compound & space group & system & theory & volume [Å3/atom] \\
\hline
Rb4Br3I & Cmmm, no. 65 & - & PBEsol & 42.2 \\
Cs3TaO2S2 & Imm2 & at 2 GPa & PBEsol & 29.5 \\